Computed values

With r2SCAN+rVV10 on a learned potential's paths, we obtain for migration of the Se vacancy in 3R-niobium(IV) selenide (path: the easiest) a migration barrier of 1.05 eV.
With r2SCAN meta-GGA, we obtain for K interstitial migration in zinc-blende ZnS (1+ charge state) (remark: The lowest form's or the saddle's largest moves, in the smaller cell and then in HSE06, add up to over 0.8 Å, so HSE06's value is less sure; this method missed its lab check) a migration barrier (in all three dimensions) of 0.28 eV.
Calculations on Ba interstitial migration in Ba2CuO3 (Immm, #71) (ion charge: 2, path: the easiest) with r2SCAN on a learned potential's paths yield a migration barrier of 1.39 eV.
With HSE06 hybrid DFT, we obtain for Sn migration by the vacancy mechanism in GaN (P63mc) (wurtzite, on Ga's site, paired with a vacancy of Ga, charge -2) a migration barrier (within the (0 0 1) plane) of 2.43 eV and a top of the highest hop in which the guest moves of 1.42 eV.
With r2SCAN meta-GGA, we obtain for diffusion of Ti-site Zr via Ti vacancies in rock-salt titanium(III) nitride a migration barrier (in all three dimensions) of 4.48 eV and a top of the highest hop in which the guest moves of 4.48 eV.
With r2SCAN meta-GGA, we obtain for S migration by the vacancy mechanism in MgO (Fm-3m) (rock-salt, on O's site, paired with a vacancy of O, charge +2) a migration barrier (in all three dimensions) of 2.45 eV and a top of the highest hop in which the guest moves of 1.99 eV.
With r2SCAN meta-GGA, we obtain for K interstitial migration in zinc-blende boron nitride (1+ charge state) a migration barrier (in all three dimensions) of 1.49 eV.
Calculations on F migration by the vacancy mechanism in LiF (rock-salt, charge +1) with RPA+ on r2SCAN's orbitals yield a migration barrier (one hop, over the shortest distance, 2.82 Å) of 0.85 eV.
Calculations on Ru migration by the interstitial mechanism in SiC (P63mc) (4H, charge 0) with r2SCAN meta-GGA yield a migration barrier (within the (0 0 1) plane) of 1.57 eV and a upper bound on the migration barrier (in all three dimensions) of 2.65 eV.
Calculations on Ag interstitial migration in polar orthorhombic hafnium(IV) oxide (1+ charge state) with r2SCAN meta-GGA yield a migration barrier (along [0 0 1]) of 1.23 eV, a upper bound on the migration barrier (within the (0 1 0) plane) of 1.35 eV and a upper bound on the migration barrier (in all three dimensions) of 2.39 eV.
Calculations on O migration by the vacancy mechanism in wurtzite BeO (P63mc) (charge: -2, path: the easiest) with HSE06 on a learned potential's paths yield a migration barrier of 2.30 eV.
Calculations on migration of the O vacancy in ordered Ga1.5Al0.5O3 (R-3, #148) (ion charge: -2, path: the easiest) with r2SCAN on a learned potential's paths yield a migration barrier of 1.34 eV.